Pt$_2$Ag$_3$ (#10) was studied in HSE06 hybrid DFT, where its density of states N(E) averaged over approximately E$_F$ ± 0.4 eV equals 0.335 states/eV per atom.
W$_\text{Zr}$ in ScZrGa$_4$ (#216) (1 of 4 replaced) was studied in DFT (PBEsol), where its density of states N(E) averaged over approximately E$_F$ ± 0.4 eV equals 0.374 states/eV per atom.
A 2D form of Na$_2$H$_6$PtO$_6$ (#147) (2-layer) was studied in TASK, where its conduction band minimum below the vacuum level equals 1.0 eV.
Within DFT (PBEsol), Li$_\text{i}$ (q = 0) in ordered ZnSe$_{0.8}$Te$_{0.2}$ (#44) (30-atom supercell, referenced to the pure elements) is found to have a ΔE$_f$ of 0.4 eV.
CaGe$_2$O$_5$ (#55) was studied in r2SCAN+D3(BJ), where its heat of formation equals -2.3 eV per atom.
Within DFT (PBEsol), Ni$_\text{Pd}$ in YPdAs$_2$ (#12) (1 of 8 replaced) (remark: doubtful: this method may have relaxed the cell to another structure than the given one) is found to have a density of states N(E) averaged over approximately E$_F$ ± 0.4 eV of 0.630 states/eV per atom.
A (101) film of CrAl4 (about 12 Å thick ({215} on the underlying tetragonal axes), with In for the outermost Al) was studied in HSEsol, where its calculated E$_{gap}$ equals 0.0 eV.
Pd$_\text{Sb}$ (q = 0) in PdPtSb$_2$ (#164) (supercell of 36 atoms) was studied in DFT (PBEsol), where its density of states N(E) averaged over approximately E$_F$ ± 0.4 eV equals 0.503 states/eV per atom.
A (11$\bar{2}$0) slab of NaBC (#194) (7.0 Å slab) was studied in DFT (PBEsol), where its E$_{surf}$ equals 1.6 J m⁻².
A (0 1 0) slab of Fe$_2$Pt$_3$ (#43) (6.5 Å slab) was studied in DFT (PBEsol), where its density of states N(E) averaged over approximately E$_F$ ± 0.2 eV equals 0.806 states/eV per atom, its spin polarization around the Fermi energy equals -37.85 % and its largest local spin magnetic moment μ$_{spin}$ equals 3.218 μB.
Mg$_\text{Zn}$ (q = 0) in ordered CaMg$_{1.5}$Zn$_{0.5}$ (#194) (supercell of 36 atoms) was studied in r2SCAN+D4, where its density of states N(E) averaged over approximately E$_F$ ± 0.4 eV equals 0.545 states/eV per atom.
Si$_\text{P}$ (site 3 of 3) in In$_5$AlP$_3$As$_3$ (#1) (1 of 6 replaced) was studied in DFT-LDA (remark: doubtful: it includes the strain energy of another functional's geometry), where its substitution energy E$_{sub}$ equals 1.7 eV.
Within DFT (PBEsol), a (1 0 0) slab of NaLiZnO$_2$ (#12) (10.5 Å slab) is found to have a conduction band minimum below the vacuum level of 2.2 eV.
ordered AlAs$_{0.8}$P$_{0.2}$ (#82) was studied in HSE06 hybrid DFT, where its calculated E$_{gap}$ equals 2.1 eV.
Within r2SCAN meta-GGA, Ir$_\text{Zr}$ in rock-salt ZrC (1 of 16 replaced) is found to have a density of states N(E) averaged over approximately E$_F$ ± 0.4 eV of 0.266 states/eV per atom.
Within r2SCAN+D3(BJ), As$_\text{P}$ (q = 0) (site 1 of 6) in ordered In$_{0.875}$Ga$_{0.125}$P$_{0.75}$As$_{0.25}$ (#6) (32-atom supercell, referenced to the pure elements) is found to have a ΔE$_f$ of 0.1 eV.